Rb4NaNp3O12 (I4/mmm)
functional: r2SCAN+U
number of 4p electrons per rubidium atom in filled states: 5.9
occupied Rb 4p band centre relative to the VBM: -8.78 eV
number of 6d electrons per neptunium atom in filled states: 1.7
occupied Np 6d band centre relative to the VBM: -3.04 eV
number of 5f electrons per neptunium atom in filled states: 3.6
occupied Np 5f band centre relative to the VBM: -1.52 eV

Sc2(SeO3)(SeO4)(TeO3) (P21/c)
functional: r2SCAN meta-GGA
number of 4p electrons per selenium atom in filled states: 1.7
occupied Se 4p band centre relative to the VBM: -5.35 eV
number of 2p electrons per oxygen atom in filled states: 4.9
occupied O 2p band centre relative to the VBM: -2.53 eV

CrRu2Ir (P4/mmm)
functional: r2SCAN meta-GGA
number of 3d electrons per chromium atom in filled states: 4.9
centre of gravity of the occupied Cr 3d states with respect to the Fermi energy: -2.27 eV
number of 4d electrons per ruthenium atom in filled states: 7.2
centre of gravity of the occupied Ru 4d states with respect to the Fermi energy: -3.03 eV
number of 5d electrons per iridium atom in filled states: 7.8
centre of gravity of the occupied Ir 5d states with respect to the Fermi energy: -3.54 eV

BiNiTe (P3m1)
functional: r2SCAN+rVV10
number of 5s electrons per tellurium atom in filled states: 1.9
centre of gravity of the occupied Te 5s states with respect to the Fermi energy: -11.77 eV
number of 5p electrons per tellurium atom in filled states: 4.3
centre of gravity of the occupied Te 5p states with respect to the Fermi energy: -3.58 eV

Sr8Mg2Ga (C2/m)
functional: r2SCAN meta-GGA
number of 4s electrons per gallium atom in filled states: 1.8
centre of gravity of the occupied Ga 4s states with respect to the Fermi energy: -5.58 eV
number of 4p electrons per gallium atom in filled states: 3.6
centre of gravity of the occupied Ga 4p states with respect to the Fermi energy: -0.96 eV

Sr5Si2As6 (Pbam)
functional: r2SCAN+rVV10
number of 3p electrons per silicon atom in filled states: 2.5
number of 4s electrons per arsenic atom in filled states: 1.7
occupied As 4s band centre relative to the VBM: -10.24 eV
number of 4p electrons per arsenic atom in filled states: 4.4
occupied As 4p band centre relative to the VBM: -2.08 eV

Ir3ZnB2 (Pmma)
functional: r2SCAN meta-GGA
number of 5d electrons per iridium atom in filled states: 7.9
centre of gravity of the occupied Ir 5d states with respect to the Fermi energy: -3.90 eV
number of 3d electrons per zinc atom in filled states: 10
centre of gravity of the occupied Zn 3d states with respect to the Fermi energy: -7.46 eV
number of 2p electrons per boron atom in filled states: 2.5
centre of gravity of the occupied B 2p states with respect to the Fermi energy: -5.58 eV

RbCuPdF5 (Imma)
functional: r2SCAN+U
number of 4p electrons per rubidium atom in filled states: 6.0
occupied Rb 4p band centre relative to the VBM: -9.94 eV
number of 3d electrons per copper atom in filled states: 9.1
occupied Cu 3d band centre relative to the VBM: -4.98 eV
number of 4d electrons per palladium atom in filled states: 8.4
occupied Pd 4d band centre relative to the VBM: -2.34 eV

CaCo2Zn9 (I41/amd)
functional: r2SCAN meta-GGA
number of 3d electrons per cobalt atom in filled states: 8.1
centre of gravity of the occupied Co 3d states with respect to the Fermi energy: -1.99 eV
number of 3d electrons per zinc atom in filled states: 10
centre of gravity of the occupied Zn 3d states with respect to the Fermi energy: -7.57 eV

Sc4RhZn (F-43m)
functional: r2SCAN meta-GGA
number of 3d electrons per scandium atom in filled states: 1.9
centre of gravity of the occupied Sc 3d states with respect to the Fermi energy: -1.42 eV
number of 4d electrons per rhodium atom in filled states: 8.5
centre of gravity of the occupied Rh 4d states with respect to the Fermi energy: -2.94 eV
number of 3d electrons per zinc atom in filled states: 9.9
centre of gravity of the occupied Zn 3d states with respect to the Fermi energy: -7.10 eV

Tl2SrPu3O12 (P-1)
functional: r2SCAN+U
number of 6s electrons per thallium atom in filled states: 1.8
occupied Tl 6s band centre relative to the VBM: -2.74 eV
number of 6p electrons per thallium atom in filled states: 0.4
occupied Tl 6p band centre relative to the VBM: -2.87 eV
number of 6d electrons per plutonium atom in filled states: 1.6
occupied Pu 6d band centre relative to the VBM: -3.59 eV

Cs2Ag2TiSe4 (C222)
functional: r2SCAN+rVV10
number of 4p electrons per selenium atom in filled states: 4.9
occupied Se 4p band centre relative to the VBM: -2.31 eV

CaRhPdSn2 (P4/nmm)
functional: r2SCAN meta-GGA
number of 5p electrons per tin atom in filled states: 2.9
centre of gravity of the occupied Sn 5p states with respect to the Fermi energy: -3.06 eV

RbAg2VS4 (Ama2)
functional: r2SCAN+rVV10
number of 3p electrons per sulfur atom in filled states: 4.7
occupied S 3p band centre relative to the VBM: -2.92 eV

Ca2YNi6Zn9 (P6/mmm)
functional: r2SCAN meta-GGA
number of 4d electrons per yttrium atom in filled states: 2.5
centre of gravity of the occupied Y 4d states with respect to the Fermi energy: -3.00 eV
number of 3d electrons per nickel atom in filled states: 9.1
centre of gravity of the occupied Ni 3d states with respect to the Fermi energy: -1.91 eV
number of 3d electrons per zinc atom in filled states: 10
centre of gravity of the occupied Zn 3d states with respect to the Fermi energy: -7.50 eV

Tl2Ag5F12 (P-1)
functional: r2SCAN meta-GGA
number of 6s electrons per thallium atom in filled states: 0.7
occupied Tl 6s band centre relative to the VBM: -6.82 eV
number of 6p electrons per thallium atom in filled states: 0.5
occupied Tl 6p band centre relative to the VBM: -4.75 eV
number of 4d electrons per silver atom in filled states: 9.8
occupied Ag 4d band centre relative to the VBM: -1.36 eV

Ni2Fe3V(PO4)6 (R3)
functional: r2SCAN+U
number of 3d electrons per nickel atom in filled states: 8.2
occupied Ni 3d band centre relative to the VBM: -2.78 eV
number of 3d electrons per iron atom in filled states: 5.6
occupied Fe 3d band centre relative to the VBM: -5.56 eV
number of 3d electrons per vanadium atom in filled states: 2.8
occupied V 3d band centre relative to the VBM: -4.44 eV

KSrNb2O6F (Immm)
functional: r2SCAN meta-GGA
number of 3p electrons per potassium atom in filled states: 6.0
occupied K 3p band centre relative to the VBM: -11.64 eV
number of 4d electrons per niobium atom in filled states: 2.6
occupied Nb 4d band centre relative to the VBM: -3.73 eV
number of 2p electrons per oxygen atom in filled states: 4.9
occupied O 2p band centre relative to the VBM: -2.34 eV

NbRh2Pt6 (P42/mnm)
functional: r2SCAN meta-GGA
number of 4d electrons per niobium atom in filled states: 4.0
centre of gravity of the occupied Nb 4d states with respect to the Fermi energy: -3.75 eV
number of 4d electrons per rhodium atom in filled states: 8.2
centre of gravity of the occupied Rh 4d states with respect to the Fermi energy: -2.75 eV
number of 5d electrons per platinum atom in filled states: 8.9
centre of gravity of the occupied Pt 5d states with respect to the Fermi energy: -3.71 eV

Zr2Pt9Ga (P4/mmm)
functional: r2SCAN meta-GGA
number of 4p electrons per gallium atom in filled states: 2.1
centre of gravity of the occupied Ga 4p states with respect to the Fermi energy: -4.99 eV

Y6AgAl5 (Cmmm)
functional: r2SCAN meta-GGA
number of 4d electrons per yttrium atom in filled states: 2.2
centre of gravity of the occupied Y 4d states with respect to the Fermi energy: -1.98 eV
number of 4d electrons per silver atom in filled states: 9.7
centre of gravity of the occupied Ag 4d states with respect to the Fermi energy: -5.03 eV
number of 3p electrons per aluminum atom in filled states: 2.3
centre of gravity of the occupied Al 3p states with respect to the Fermi energy: -2.04 eV

RbMnICl2 (P21/m)
functional: r2SCAN+U+rVV10
number of 3p electrons per chlorine atom in filled states: 5.7
occupied Cl 3p band centre relative to the VBM: -1.95 eV

Sr2LaSnSe5 (Cmc21)
functional: r2SCAN+rVV10
number of 4p electrons per selenium atom in filled states: 4.9
centre of gravity of the occupied Se 4p states with respect to the Fermi energy: -3.16 eV

3R-niobium diselenide
functional: r2SCAN+rVV10
number of 4d electrons per niobium atom in filled states: 4.1
number of 4p electrons per selenium atom in filled states: 4.3
centre of gravity of the occupied Se 4p states with respect to the Fermi energy: -3.04 eV